DFT results

1. AlNb2TiC2 in P63/mmc: r2SCAN average DOS within approximately ±0.4 eV of the Fermi level 0.290 states/eV per atom, Voigt–Reuss–Hill shear modulus 138.8 GPa, VRH-averaged elastic modulus E 338.6 GPa, stiffness matrix element C11 380.6 GPa, stiffness matrix element C12 106.0 GPa, stiffness matrix element C13 123.5 GPa
2. ZrCoSi in Pnma: r2SCAN unit-cell edge length a 6.454 angstrom, b-axis lattice constant 3.845 angstrom, unit-cell parameter c 7.074 angstrom, crystallographic density Dx 6.744 g cm⁻³, mean nearest-neighbour (NN) spacing 2.454 angstrom, minimum first-shell distance around Co 2.324 angstrom
3. PdCuSn4 in P4/mmm: PET-OMat-S (machine-learned potential) volume per atom 23.2 A^3/atom
4. Al2TeSe in P-3m1: BEEF-vdW volume per atom 30.4 A^3/atom
5. CaMg in Pm-3m: r2SCAN ΔEf -0.08 eV atom⁻¹
6. NiPt3MoSi7 in Pmm2: PBEsol average DOS within approximately ±0.4 eV of the Fermi level 0.498 states/eV per atom
7. Al3Co6Y2B in P-6m2, -3% uniaxial strain along [0001]: r2SCAN (remark: doubtful) volume per atom 13.6 A^3/atom
8. Pt3Co3MoTi in P-4m2, -2.25% biaxial strain in the (001) plane, other dimensions held: r2SCAN magnetic moment per atom 0.46 μB/atom
9. SrN6 in P21/m, +1% uniaxial strain along [100]: PBEsol calculated bandgap 3.85 eV
10. Zn2SrF6 in C2/m: r2SCAN unit-cell edge length a 10.21 angstrom, b-axis lattice constant 4.012 angstrom, unit-cell parameter c 7.397 angstrom, crystallographic density Dx 4.174 g cm⁻³, mean nearest-neighbour (NN) spacing 2.046 angstrom, lattice angle β of the conventional cell 119.2 °
11. MgZrIrAl in F-43m: r2SCAN volume per atom 16.5 A^3/atom
12. alpha-O, -1% uniaxial strain along [010]: rVV10 highest spin magnetic moment among all atomic sites 0.645 μ_B, total energy per atom referenced to zero strain 0.033 meV/atom, uniaxial tensile stress (negative in compression) -0.066 GPa